First-principles data

Within LDA, chalcopyrite CuGaSe2 (-1.5% isotropic strain within the (001) plane) is found to have a strain energy of 2.821 meV atom⁻¹ and a ⟨σ_∥⟩ (tension positive) of -1.424 GPa.
Pb3HfF10 (Pmmm) was studied in PBEsol0, where its theoretical VBM–CBM gap equals 5.18 eV.
MnCo3 (Pm-3m) was studied in PBEsol (remark: not the ground state; doubtful), where its atomic volume equals 9.9 Å3/atom.
NbPtS4 (#12) was studied in PBE+D3(BJ), where its ⟨d⟩ from the S site to its 3 NNs equals 2.444 Å.